First-principles data

G0W0+BSE predicts that BeMg3Te4 (I-42m) has a BSE refractive index at 589 nm of 2.596.

PBEsol predicts that SnGe₄Se₆ (C2/m) has a cell volume per atom of 22.9 Å³ per atom.

AM05 gives Al2PSb (R3m) (at 4 GPa) a calculated lowest direct band-gap energy E_dir of 0.567 eV.

PBEsol gives ordered Cd₀.₅Hg₀.₅S (R3m) a minimum optical phonon frequency ω_min at the Γ point (imaginary modes negative) of 22.71 cm^-1.

PBEsol predicts that ScTiFe₄ (F4̄3m) (remark: doubtful) has a net magnetic moment μ of 0.89 μB per atom.

LDA predicts that MgHg₂STe₂ (P3m1) has a formation energy of -0.50 eV atom⁻¹.

HSE06 predicts that MgScHf (P4/nmm) has an average DOS within approximately ±0.2 eV of the Fermi level of 0.598 states/eV per atom.

r2SCAN predicts that TaHfMoRh (P4mm) (lattice fixed to that of TaNbMoRh) has an average DOS within approximately ±0.2 eV of the Fermi level of 0.489 states/eV per atom, a polarization-averaged intraband plasma energy of 3.777 eV, a Drude plasma frequency for light polarized in the basal plane of 4.162 eV, a Drude ħω_p (c-axis component) of 2.856 eV, a direction-averaged resistivity scaling figure of merit (ρ_0λ) of 19.30 10⁻¹⁶ Ω m² and a resistivity–mean free path product in the basal plane of 15.44 10⁻¹⁶ Ω m².